Compound, Space group, Case, Theory, Remark, Result
non-crystalline In–Ga–Zn oxide with [In]:[Ga]:[Zn] = 1:3:2, -, "H atom (neighbours Zn at 1.62 Å (which has 3 O), In at 2.17 Å (4 O); nearest O at 2.25 and 2.39 Å) at interstitial H (charge 0; as H on metal; nearest metals Zn at 1.6 Å, In at 2.2 Å, Ga at 2.5 Å, Ga at 3.1 Å and Ga at 3.2 Å)", r2SCAN, a learned potential made the glass; the structure isn't a minimum in HSE06; this form is never the stable one in HSE06, isotropic ¹H hyperfine coupling 255 MHz; principal ¹H hyperfine value (smallest in size) 254 MHz; principal ¹H hyperfine value (middle in size) 255 MHz; principal ¹H hyperfine value (largest in size) 256 MHz
the reaction cyclo[C(C(C)(CH3))CHCC(CH2)CHCH]* → cyclo[C(C(C)(CH3))CCC(CH2)CHCH]* + H* on Ru(0001), -, -, RPBE//rev-vdW-DF2, -, activation barrier from the adsorbed reactant 0.58 eV
O vacancy near the interface of monoclinic-phase HfO2(001) on an amorphous SiO2 layer, -, "0.6 Å into the amorphous SiO2 from interface 1, total charge 0, reaction: the O vacancy + H2 → 2 H on its cations", r2SCAN+rVV10, one path at one site in one model; not checked against measurements, reaction energy (final less initial state) -1.47 eV
alpha-quartz silica, -, "Ag in an interstitial position, charge +2, spin 1/2, about C2 symmetry, nucleus: O with 2 Si at 1.69 Å and 1 Ag at 2.06 Å, 2.06 Å from the atom with the most spin, mean of 2 alike", HSE06, -, net p spin on the atom (in its PAW sphere) 0.111 electrons
gas-phase electron-impact dissociative ionization e + OsI3 → OsI2⁺ + I + 2e, -, -, ωB97M-V//ωB97X-D3(BJ), not checked against measurements, thermochemical threshold energy at 0 K 10.69 eV
4H-silicon carbide, "P63mc, hexagonal", "Ru in an interstitial position, in its lowest form at each charge", HSE06, not checked against measurements, "change in formation energy at a hydrostatic volume change of -1.5% (charge +1, Fermi level at the valence band top) 284 meV; change in formation energy at a hydrostatic volume change of +1.5% (charge +1, Fermi level at the valence band top) -273 meV; change in formation energy at -2% biaxial strain in the (001) plane (charge +1, Fermi level at the valence band top) 900 meV; change in formation energy at +2% biaxial strain in the (001) plane (charge +1, Fermi level at the valence band top) -670 meV; change in formation energy at -1% strain under uniaxial stress along [100] in the most favourable orientation (charge +1, Fermi level at the valence band top) 187 meV; change in formation energy at +1% strain under uniaxial stress along [100] in the most favourable orientation (charge +1, Fermi level at the valence band top) -140 meV"
bare (100) face of TiN, -, "tetrakis(dimethylamido)hafnium adsorbed, 1.16 nm² cell", r2SCAN+rVV10, not checked against measurements, molecular adsorption energy (negative if bound) -3.03 eV
CH2C(CH)CH2* → CH2C(C)CH2* + H* on the Al-terminated θ-CuAl2(001) surface, -, -, optB88-vdW//rev-vdW-DF2, the same calculation in rev-vdW-DF2 missed its lab check; the surface itself rearranges, activation barrier from the adsorbed reactant 1.66 eV
Rh thermal ALD on Rh(111) with a RhCp(C2H4)2–O2–H2 pulse sequence, -, "doses: 10 Pa for 2 s then 100 Pa for 10 s then 100 Pa for 10 s, with 5 s purges", a mean-field microkinetic model on rev-vdW-DF2 (worse than guessing on published processes), "this model missed its lab check; the model has no sink for the precursor's carbon, so any that stays limits growth; self-limited growth", net Rh growth per cycle (100 °C) 0.43 atoms/nm²; net Rh growth per cycle (200 °C) 2.0 atoms/nm²; net Rh growth per cycle (300 °C) 2.1 atoms/nm²; net Rh growth per cycle (400 °C) 2.2 atoms/nm²
the reaction 3 MoO2I2(g) + SiH(CH3)3(g) → Mo(s) + 2 MoOI3(g) + SiO(g) + 3 CO(g) + 5 H2(g), -, -, ωB97M(2) with measured sublimation enthalpies, the same calculation in ωB97M-V missed its lab check, reaction enthalpy at 298 K 6.82 eV
the gas-phase dissociation WF5(NH2)⁺ → WF4(NH2)⁺ + F, -, -, ωB97M-V//ωB97X-D3(BJ), not checked against measurements, dissociation energy at 0 K 2.58 eV
the gas-phase dissociative ionization e⁻ + allyl → C2H3 + CH2⁺ + 2 e⁻, -, parent molecule: allyl radical, ωB97M-V//ωB97X-D3(BJ), not checked against measurements, thermochemical threshold energy at 0 K 15.62 eV
gas-phase dissociative ionization e⁻ + Te(OH)(OiPr) → Te(OH) + OiPr⁺ (rearranged) + 2 e⁻, -, -, ωB97M-V//ωB97X-D3(BJ), not checked against measurements, thermochemical threshold energy at 0 K 7.96 eV
a-InGaZnO4, -, "mean spectrum of 8 random O atoms, defect-free, quenched sample 8, 1 eV broadening, energy scale calibrated to ZnO's measured peak", LAK with a full core hole on r2SCAN geometries, not checked against measurements; a learned potential made the glass, peak cross-section of the O K-edge absorption (the only peak) 0.91 Mb
the reaction SiBr2I2* → SiBr2I* + I* on Si-terminated tetragonal MoSi2(112), -, -, harmonic transition-state theory on rev-vdW-DF2, this method missed its lab check on barriers; an adsorbate has partly split, log10 of the forward rate constant in s⁻¹ (200 °C) 6.5; log10 of the forward rate constant in s⁻¹ (300 °C) 7.5; log10 of the forward rate constant in s⁻¹ (400 °C) 8.2
electron-impact fragmentation of CF3CH2CH3 gas into the anion CF3⁻ and the cation C2H5⁺, -, "parent molecule: 1,1,1-trifluoropropane", r2SCAN-D4//ωB97X-D3(BJ), not checked against measurements, thermochemical threshold energy at 0 K 10.71 eV